Computed values

We ran SevenNet-0 (machine-learned potential) on a neutral Mo vacancy in Nb3MoN4 [Pmm2] (32-atom cell, from the pure elements) and found that its formation enthalpy is 0.44 eV.
When Zn₂Zr₄NiPdIn₂ [Amm2, orthorhombic] is calculated with PBE (remark: doubtful: the cell and its end members may not have kept one structure), the alloy formation enthalpy from the Cmmm parent compounds ZnZr₂NiIn and ZnZr₂PdIn is 2.378 meV/atom.
We ran PBEsol on the ordered Hf₀.₅Ti₀.₅O₂(001) surface [P2/c, monoclinic] (5.0 Å film) and found that its average nearest-neighbor distance is 1.925 angstrom, its slab thickness between the outermost nuclei is 3.507 angstrom and its separation of the closest pair of atoms is 1.830 angstrom.
When Co₃Pt₂Cu₃ intermetallic [P4̄m2, tetragonal] is calculated with optB88-vdW (remark: doubtful: it includes the strain energy of another functional's geometry), the E_form is 0.02 eV atom⁻¹.
When a (110) slab of cadmium telluride CdTe (9.4 Å film) is calculated with PBE, the IP is 5.32 eV. As measured, it has an ionisation energy of 5.78 eV ((110) face, photothreshold).
When the (10-10) surface of Zr3CN2 [P-3m1] (8.5 Å film) is calculated with PBEsol, the DOS within ~0.2 eV of E_F is 0.335 states/eV per atom.
When the (11-20) surface of GaInPSb [R3m] (6.4 Å film) is calculated with MACE-MPA-0 (machine-learned potential), the surface energy is 0.48 J m-2.
We ran r2SCAN+D3(BJ) on a nanosheet of ordered PtS₀.₅Se₁.₅ [Cm, monoclinic] (1 layer) and found that its theoretical direct band gap is 1.829 eV.